Compound  Case  Functional  Result
gaseous [GaMe3]2  -  PBE0-D3(BJ)  permanent electric dipole moment 0.07 D; E_HOMO -7.45 eV; calculated E_LUMO − E_HOMO 7.06 eV; ZPE 568.3 kJ mol⁻¹; S°(298 K) 535 J/(mol K); harmonic wavenumber of the strongest infrared band 638 cm⁻¹
gaseous Si(allyl)Me3  -  PBE0-D3(BJ)  permanent electric dipole moment 0.72 D; E_HOMO -6.84 eV; calculated E_LUMO − E_HOMO 6.59 eV; ZPE 475.6 kJ mol⁻¹; S°(298 K) 428 J/(mol K); harmonic wavenumber of the strongest infrared band 870 cm⁻¹
hydrogen–scandium neutral-atom pair in isolation  sign convention: + for a positive Sc end, state: lowest found  scalar-relativistic r2SCAN  dipole moment with the atoms 0.6 Å apart 1.25 D; dipole moment with the atoms 0.7 Å apart 1.44 D; dipole moment with the atoms 0.8 Å apart 1.50 D; dipole moment with the atoms 0.9 Å apart 1.42 D; dipole moment with the atoms 1 Å apart 1.25 D; dipole moment with the atoms 1.1 Å apart 1.08 D
gaseous Bi(tBu)3  -  PBE0-D3(BJ)  permanent electric dipole moment 0.32 D; E_HOMO -5.91 eV; calculated E_LUMO − E_HOMO 5.62 eV; ZPE 953.0 kJ mol⁻¹; S°(298 K) 574 J/(mol K); harmonic wavenumber of the strongest infrared band 3001 cm⁻¹
carbon–oxygen neutral-atom pair in isolation  sign convention: + for a positive O end, state: lowest found  scalar-relativistic r2SCAN  dipole moment with the atoms 0.6 Å apart 1.49 D; dipole moment with the atoms 0.7 Å apart 1.36 D; dipole moment with the atoms 0.8 Å apart 1.15 D; dipole moment with the atoms 0.9 Å apart 0.89 D; dipole moment with the atoms 1 Å apart 0.59 D
gaseous ScCl2I  name: dichloroiodoscandium  ωB97M-V without VV10//ωB97X-D3(BJ)  net dipole moment 0.06 D
gaseous Ta((CH3)3CN)(CH3NCH2)(N(CH3)2)2  -  ωB97X-D3(BJ)  net dipole moment 0.86 D
gaseous Zr(C7H7)(C5H4Me) (C7H7 has SMILES C1=CC=C[CH-]C=C1)  from the crystal with space group P21/c, 4 formula units per primitive cell  rev-vdW-DF2  permanent electric dipole moment (μ) 2.13 D; average Zr-C bond distance 2.413 Å
gaseous AsMe2Ph  -  PBE0-D3(BJ)  permanent electric dipole moment 0.97 D; E_HOMO -6.70 eV; calculated E_LUMO − E_HOMO 6.14 eV; ZPE 433.2 kJ mol⁻¹; S°(298 K) 413 J/(mol K); harmonic wavenumber of the strongest infrared band 757 cm⁻¹
gaseous Bi(NH2)2  name: diamidobismuth  ωB97M-V without VV10//ωB97X-D3(BJ)  net dipole moment 1.49 D
gaseous WH2CpCl  -  ωB97X-D3(BJ)  net dipole moment 3.14 D
an isolated pair of neutral Ar and Pt atoms  lowest electronic state found, positive if the Pt end is positive  scalar-relativistic r2SCAN  dipole moment with the atoms 0.3 Å apart 4.35 D; dipole moment with the atoms 0.35 Å apart 4.14 D; dipole moment with the atoms 0.4 Å apart 3.94 D; dipole moment with the atoms 0.45 Å apart 3.28 D; dipole moment with the atoms 0.5 Å apart 2.19 D; dipole moment with the atoms 0.6 Å apart 1.19 D
gaseous Rh(EtCp)(CO)2  -  PBE0-D3(BJ)  molecular dipole 3.12 D; E_HOMO -5.94 eV; calculated frontier orbital energy gap 4.93 eV; zero-point energy 414.0 kJ mol⁻¹; S°(298 K) 464 J/(mol K)
gaseous Ta(NEt)Br3  -  PBE0-D3(BJ)  permanent electric dipole moment 2.01 D; E_HOMO -7.78 eV; calculated E_LUMO − E_HOMO 5.52 eV; ZPE 193.2 kJ mol⁻¹; S°(298 K) 463 J/(mol K); harmonic wavenumber of the strongest infrared band 1381 cm⁻¹
gaseous Ru(CO)4  -  ωB97X-D3(BJ)  net dipole moment 1.30 D
nitrogen–xenon neutral-atom pair in isolation  sign convention: + for a positive Xe end, state: lowest found  scalar-relativistic r2SCAN  dipole moment with the atoms 0.2 Å apart 3.82 D; dipole moment with the atoms 0.25 Å apart 3.48 D; dipole moment with the atoms 0.3 Å apart 2.82 D; dipole moment with the atoms 0.35 Å apart 1.82 D; dipole moment with the atoms 0.4 Å apart 1.60 D; dipole moment with the atoms 0.45 Å apart 2.32 D